First-principles data

[DFT (r2SCAN)] orthorhombic Ba2Ni2Au (Immm, no. 71) (remark: metallic, and in good metals electrons carry most of the heat): K/μ = 2.16, longitudinal wave speed cL = 2.42 km/s, transverse elastic wave velocity vt = 1.29 km/s, average sound velocity = 1.44 km/s, characteristic Debye temperature Θ = 148 K, lower limit of lattice thermal conductivity = 0.33 W/m-K
[r²SCAN+rVV10] rhombohedral Y4Te3S (R-3m, no. 166) (remark: metallic, and in good metals electrons carry most of the heat): K/μ = 2.13, longitudinal wave speed cL = 4.47 km/s, transverse elastic wave velocity vt = 2.40 km/s, average sound velocity = 2.68 km/s, characteristic Debye temperature Θ = 266 K, lower limit of lattice thermal conductivity = 0.57 W/m-K
[DFT (r2SCAN)] orthorhombic Ti2Ga3Al3 (Pmmm, no. 47) (remark: metallic, and in good metals electrons carry most of the heat): K/μ = 1.88, longitudinal wave speed cL = 6.08 km/s, transverse elastic wave velocity vt = 3.39 km/s, average sound velocity = 3.78 km/s, characteristic Debye temperature Θ = 453 K, lower limit of lattice thermal conductivity = 1.2 W/m-K
[DFT (r2SCAN)] orthorhombic Ba3Zn2In9 (Immm, no. 71) (remark: metallic, and in good metals electrons carry most of the heat): K/μ = 1.95, longitudinal wave speed cL = 3.12 km/s, transverse elastic wave velocity vt = 1.72 km/s, average sound velocity = 1.92 km/s, characteristic Debye temperature Θ = 187 K, lower limit of lattice thermal conductivity = 0.39 W/m-K
[DFT (r2SCAN)] Ni5Sn (Cmmm) (remark: metallic, and in good metals electrons carry most of the heat): K/μ = 2.42, longitudinal wave speed cL = 5.52 km/s, transverse elastic wave velocity vt = 2.85 km/s, average sound velocity = 3.19 km/s, characteristic Debye temperature Θ = 416 K, lower limit of lattice thermal conductivity = 1.2 W/m-K
[DFT (r2SCAN)] ZnGa2TeO6 (C2/c): K/μ = 2.36, longitudinal wave speed cL = 5.41 km/s, transverse elastic wave velocity vt = 2.81 km/s, average sound velocity = 3.15 km/s, characteristic Debye temperature Θ = 409 K, lower limit of lattice thermal conductivity = 1.2 W/m-K
[DFT (r2SCAN)] orthorhombic Sc2Nb3Ge3 (Amm2, no. 38) (remark: metallic, and in good metals electrons carry most of the heat): K/μ = 1.73, longitudinal wave speed cL = 6.05 km/s, transverse elastic wave velocity vt = 3.46 km/s, average sound velocity = 3.84 km/s, characteristic Debye temperature Θ = 437 K, lower limit of lattice thermal conductivity = 1.1 W/m-K
[DFT (r2SCAN)] orthorhombic Sr3Ag2Sn3 (Cmcm, no. 63) (remark: metallic, and in good metals electrons carry most of the heat): K/μ = 1.63, longitudinal wave speed cL = 3.64 km/s, transverse elastic wave velocity vt = 2.11 km/s, average sound velocity = 2.34 km/s, characteristic Debye temperature Θ = 226 K, lower limit of lattice thermal conductivity = 0.46 W/m-K
[DFT (r2SCAN)] tetragonal Nb2Fe (I4/mcm, no. 140) (remark: metallic, and in good metals electrons carry most of the heat): K/μ = 3.30, longitudinal wave speed cL = 5.46 km/s, transverse elastic wave velocity vt = 2.54 km/s, average sound velocity = 2.86 km/s, characteristic Debye temperature Θ = 338 K, lower limit of lattice thermal conductivity = 0.93 W/m-K
[DFT (r2SCAN)] rhombohedral Y2CTe (R-3m, no. 166) (remark: metallic, and in good metals electrons carry most of the heat): K/μ = 1.52, longitudinal wave speed cL = 5.39 km/s, transverse elastic wave velocity vt = 3.19 km/s, average sound velocity = 3.53 km/s, characteristic Debye temperature Θ = 373 K, lower limit of lattice thermal conductivity = 0.82 W/m-K
[DFT (r2SCAN)] tetragonal La3ZnGa2 (P4/mmm, no. 123) (remark: metallic, and in good metals electrons carry most of the heat): K/μ = 1.95, longitudinal wave speed cL = 3.71 km/s, transverse elastic wave velocity vt = 2.05 km/s, average sound velocity = 2.29 km/s, characteristic Debye temperature Θ = 227 K, lower limit of lattice thermal conductivity = 0.49 W/m-K
[DFT (r2SCAN)] monoclinic In2Nb3Cl9 (C2/m, no. 12): K/μ = 2.41, longitudinal wave speed cL = 2.31 km/s, transverse elastic wave velocity vt = 1.19 km/s, average sound velocity = 1.34 km/s, characteristic Debye temperature Θ = 134 K, lower limit of lattice thermal conductivity = 0.30 W/m-K
[DFT (r2SCAN)] hexagonal Sn2TaNbS4 (P-6m2, no. 187) (remark: metallic, and in good metals electrons carry most of the heat): K/μ = 2.36, longitudinal wave speed cL = 4.40 km/s, transverse elastic wave velocity vt = 2.29 km/s, average sound velocity = 2.56 km/s, characteristic Debye temperature Θ = 276 K, lower limit of lattice thermal conductivity = 0.66 W/m-K
[DFT (r2SCAN)] rhombohedral CdZr4(PO4)6 (R-3, no. 148): K/μ = 2.37, longitudinal wave speed cL = 7.01 km/s, transverse elastic wave velocity vt = 3.64 km/s, average sound velocity = 4.08 km/s, characteristic Debye temperature Θ = 497 K, lower limit of lattice thermal conductivity = 1.3 W/m-K
[r²SCAN+rVV10] monoclinic C17H16N4 (Pc, no. 7): K/μ = 2.17, longitudinal wave speed cL = 3.81 km/s, transverse elastic wave velocity vt = 2.04 km/s, average sound velocity = 2.27 km/s, characteristic Debye temperature Θ = 322 K, lower limit of lattice thermal conductivity = 0.99 W/m-K
[DFT (r2SCAN)] tetragonal ZrPt7Si2 (I4/mmm, no. 139) (remark: metallic, and in good metals electrons carry most of the heat): K/μ = 2.64, longitudinal wave speed cL = 4.70 km/s, transverse elastic wave velocity vt = 2.36 km/s, average sound velocity = 2.65 km/s, characteristic Debye temperature Θ = 314 K, lower limit of lattice thermal conductivity = 0.83 W/m-K
[DFT (r2SCAN)] rhombohedral Co3PdSb12 (R-3, no. 148) (remark: metallic, and in good metals electrons carry most of the heat): K/μ = 1.62, longitudinal wave speed cL = 4.59 km/s, transverse elastic wave velocity vt = 2.67 km/s, average sound velocity = 2.96 km/s, characteristic Debye temperature Θ = 306 K, lower limit of lattice thermal conductivity = 0.66 W/m-K
[DFT (r2SCAN)] orthorhombic La2InSi (Amm2, no. 38): K/μ = 1.68, longitudinal wave speed cL = 4.09 km/s, transverse elastic wave velocity vt = 2.36 km/s, average sound velocity = 2.62 km/s, characteristic Debye temperature Θ = 253 K, lower limit of lattice thermal conductivity = 0.52 W/m-K
[DFT (r2SCAN)] orthorhombic La4Ir3Ga (Pmm2, no. 25) (remark: metallic, and in good metals electrons carry most of the heat): K/μ = 4.24, longitudinal wave speed cL = 3.21 km/s, transverse elastic wave velocity vt = 1.36 km/s, average sound velocity = 1.54 km/s, characteristic Debye temperature Θ = 156 K, lower limit of lattice thermal conductivity = 0.39 W/m-K
[DFT (r2SCAN)] monoclinic NiPdZn4 (C2/m, no. 12) (remark: metallic, and in good metals electrons carry most of the heat): K/μ = 3.19, longitudinal wave speed cL = 4.70 km/s, transverse elastic wave velocity vt = 2.21 km/s, average sound velocity = 2.49 km/s, characteristic Debye temperature Θ = 314 K, lower limit of lattice thermal conductivity = 0.91 W/m-K
[r²SCAN+rVV10] Sn(NH3)2F4 (P21/c): K/μ = 2.24, longitudinal wave speed cL = 3.65 km/s, transverse elastic wave velocity vt = 1.93 km/s, average sound velocity = 2.16 km/s, characteristic Debye temperature Θ = 309 K, lower limit of lattice thermal conductivity = 0.96 W/m-K
[DFT (r2SCAN)] tetragonal FeRh2Ir5 (I4/mmm, no. 139) (remark: metallic, and in good metals electrons carry most of the heat): K/μ = 1.74, longitudinal wave speed cL = 5.54 km/s, transverse elastic wave velocity vt = 3.16 km/s, average sound velocity = 3.51 km/s, characteristic Debye temperature Θ = 435 K, lower limit of lattice thermal conductivity = 1.1 W/m-K
[DFT (r2SCAN)] Ba3Cu2O4F2 (I4/mmm): K/μ = 2.09, longitudinal wave speed cL = 5.00 km/s, transverse elastic wave velocity vt = 2.70 km/s, average sound velocity = 3.01 km/s, characteristic Debye temperature Θ = 359 K, lower limit of lattice thermal conductivity = 0.93 W/m-K
[DFT (r2SCAN)] orthorhombic La2Mg4RuIr (Amm2, no. 38) (remark: metallic, and in good metals electrons carry most of the heat): K/μ = 2.59, longitudinal wave speed cL = 3.75 km/s, transverse elastic wave velocity vt = 1.89 km/s, average sound velocity = 2.12 km/s, characteristic Debye temperature Θ = 222 K, lower limit of lattice thermal conductivity = 0.52 W/m-K